| Formula | Space group | Theory | μ_0M [T] | P(E_F) [%] |
|---|---|---|---|---|
| Ba2Sr3Mg3 | Immm, #71 | r²SCAN | 0.001 | -21 |